Formula & Space group & Case & Method & Remark & Adsorption energy of N by RPBE [eV] \\
\hline
ReAl2 & Fddd & (001) surface & RPBE & - & -0.64 \\
orthorhombic Cu2 Ga3 Na1(100) & Cmcm & - & RPBE & relaxed again to a volume 8% larger than its try's & 0.53 \\
orthorhombic Co3 Dy3 Zn1(021) & Cmcm & - & RPBE & - & -1.30 \\
tetragonal Al2 Pm1 Zn2(112) & I4/mmm & - & RPBE & - & -0.54 \\
orthorhombic Mo1 W1 Zr1 & Imma & - & RPBE & −2.50 eV and −2.46 eV on other faces & -1.94 \\
tetragonal Ni2 Si2 Zr1(103) & I4/mmm & - & RPBE & - & -0.82 \\
MgAg2In & Fm-3m & (110) surface & RPBE & - & 1.46 \\
hexagonal Au3 La1(10-10) & P6$_{3}$/mmc & - & RPBE & - & 1.00 \\
rock-salt LaP & Fm-3m & (100) surface & RPBE & - & 0.91 \\
rhombohedral Co4 Ti3 Zn1(11-20) & R-3m & - & RPBE & - & -1.60 \\
orthorhombic C1 Sn1 Ta3 & Cmcm & - & RPBE & −1.82 eV on another face & -3.05 \\
orthorhombic Sb2 Se1 Y3 & Immm & - & RPBE & - & 0.52 \\
L21 Ni$_{2}$NbGa(110) & - & - & RPBE & - & -1.77 \\
hexagonal Hf1 Sn2(11-21) & P6$_{2}$22 & - & RPBE & - & -1.30 \\
cubic Ga1 Ni2 Sc1(110) & Fm-3m & - & RPBE & - & -1.12 \\
monoclinic Ni1 P1 Ta2 & P2$_{1}$/m & - & RPBE & −1.94 eV and −1.72 eV on other faces & -1.71 \\
tetragonal Ni1 S4 Y5(001) & I4/m & - & RPBE & - & -1.05 \\
cubic Ir7 Mn1(111) & Fm-3m & - & RPBE & - & -0.07 \\
tetragonal Ir3 Si1(101) & I4/mcm & - & RPBE & - & 0.03 \\
monoclinic N3 Sc2 Ti2(31-1) & C2/m & - & RPBE & - & -2.39 \\
CaY3Ir8 & R3m & (0001) surface & RPBE & - & -0.46 \\
triclinic Mo6 S4 Se4 Sm1(010) & P1 & - & RPBE & - & 1.11 \\
orthorhombic Al2 In3 Sr3(010) & Cmcm & - & RPBE & - & -0.18 \\
orthorhombic Cu4 La1 Si2(041) & Cmmm & - & RPBE & - & -0.55 \\
orthorhombic Ir1 Y1 Zn2(010) & Cmcm & - & RPBE & - & -0.31 \\
monoclinic Ge3 Na2 Zn1(20-1) & Cm & - & RPBE & relaxed again to a volume 10% larger than its try's & 0.47 \\
orthorhombic As1 Hf2 Zr1(130) & Cmcm & - & RPBE & - & -3.31 \\
orthorhombic Mo1 P1 Rh1(210) & Pnma & - & RPBE & - & -0.12 \\
Ba7Au4P & Cm & (001) surface & RPBE & - & -0.42 \\
orthorhombic Sn2 Zr1(131) & Fddd & - & RPBE & - & -0.92 \\
monoclinic Ni3 Pt7(11-2) & C2/m & - & RPBE & - & 0.26 \\
Hf4CuSi4 & C2/m & - & RPBE & - & -1.20 \\